GGA-PBEsol predicts that Ir substituting for Al in MgAl2O4 (Cmcm) (1 in 12) has a computed widest DOS gap near the Fermi level E$_{F}$ of 2.716 eV and a computed electronic gap between occupied and empty levels of 2.716 eV.
HSE06 predicts that a neutral iodine antisite on the lead site (IPb) (site 2 of 3) in Pb$_{3}$TeO$_{4}$I$_{2}$ (#5) (30 atoms/cell) has a computed widest DOS gap near the Fermi level E$_{F}$ of 1.438 eV, a computed electronic gap between occupied and empty levels of 0.597 eV, a net spin magnetic moment per cell of 1 μB and a largest single-site spin moment (m$_{max}$) of 0.315 μB.
TASK gives a neutral missing chlorine atom (VCl) in CaInClBr$_{2}$ (#63) (30 atoms/cell) a computed widest DOS gap near the Fermi level E$_{F}$ of 2.252 eV and a computed electronic gap between occupied and empty levels of 1.817 eV.
AM05 gives Al$_{4}$P$_{2}$AsSb (#82) a computed widest DOS gap near the Fermi level E$_{F}$ of 1.140 eV and a computed electronic gap between occupied and empty levels of 1.140 eV.
TASK gives Pb$_{3}$S$_{2}$Se (#8) a computed widest DOS gap near the Fermi level E$_{F}$ of 1.458 eV and a computed electronic gap between occupied and empty levels of 1.458 eV.
TM gives a tin-on-zinc substitution (SnZn) in ZnGeO$_{3}$ ilmenite (on 1 of 8 sublattice sites) a computed widest DOS gap near the Fermi level E$_{F}$ of 1.633 eV and a computed electronic gap between occupied and empty levels of 1.066 eV.
DD-RSH-CAM predicts that sodalite-type Ca$_{4}$Al$_{6}$O$_{13}$ has a computed widest DOS gap near the Fermi level E$_{F}$ of 7.974 eV and a computed electronic gap between occupied and empty levels of 7.974 eV.
MS-B86bl predicts that P substituting for Te in InSiTe3 (P-31m) (1 in 18) has a computed widest DOS gap near the Fermi level E$_{F}$ of 0.494 eV and a computed electronic gap between occupied and empty levels of 0.000 eV.
TPSSh predicts that AlN (#216) has a computed widest DOS gap near the Fermi level E$_{F}$ of 4.068 eV and a computed electronic gap between occupied and empty levels of 4.068 eV. Experimentally, it has a band gap of 5.34 eV (zinc blende, indirect).
EV93 predicts that Tl substituting for Sn in Cd3SnSe4 (I-42m) (1 in 4) has a computed widest DOS gap near the Fermi level E$_{F}$ of 1.046 eV and a computed electronic gap between occupied and empty levels of 0.000 eV.
DD-RSH-CAM predicts that a neutral Si vacancy in CdSnSiO5 (C2/c) (48-atom cell) (remark: doubtful) has a computed widest DOS gap near the Fermi level E$_{F}$ of 2.328 eV.
HSE06 predicts that K$_{2}$LiSb (#63) has a computed widest DOS gap near the Fermi level E$_{F}$ of 1.368 eV and a computed electronic gap between occupied and empty levels of 1.368 eV.
GGA-PBEsol predicts that a bromine-on-selenium substitution (BrSe) in a sheet of ScSbSeTe$_{2}$ (on 1 of 4 sublattice sites) has a computed widest DOS gap near the Fermi level E$_{F}$ of 0.890 eV and a computed electronic gap between occupied and empty levels of 0.000 eV.
TASK gives Pd substituting for Ge in chalcopyrite CdGeP2 (I-42d) (25% Pd) a computed widest DOS gap near the Fermi level E$_{F}$ of 0.608 eV and a computed electronic gap between occupied and empty levels of 0.000 eV. When undoped CdGeP2 (chalcopyrite, I-42d) is measured, the band gap is 1.72 eV.
HSEsol predicts that BaCu$_{3}$O$_{4}$ (#65) (remark: doubtful: the moment doesn't fit the electron count, so bands are partly filled on this k-mesh) has a computed widest DOS gap near the Fermi level E$_{F}$ of 0.521 eV, a computed electronic gap between occupied and empty levels of 0.000 eV and a largest single-site spin moment (m$_{max}$) of 0.594 μB.
r2SCAN+rVV10 predicts that RbGaCr$_{2}$O$_{8}$ (#12) has a computed widest DOS gap near the Fermi level E$_{F}$ of 2.659 eV and a computed electronic gap between occupied and empty levels of 2.659 eV.